Calculated properties

## orthorhombic Cu2CsCl3 [Cmcm]
r2SCAN+rVV10 results
mass density: 4.15 g/cm³
decomposition energy ΔE_d (compound minus competing phases): 23 meV per atom
E_coh: 3.37 eV atom⁻¹

## monoclinic FeCuF6 [P2_1/c]
r2SCAN+U results
formation energy: -2.11 eV atom⁻¹

## tetragonal ordered FeGa0.5Al0.5 [I4/mmm]
DFT-r2SCAN results
theoretical bandgap energy: 0.00 eV

## monoclinic ZrMn5Si8O24 [P2]
r2SCAN+U+rVV10 results
mass density: 3.74 g/cm³
decomposition energy ΔE_d (compound minus competing phases): 52 meV per atom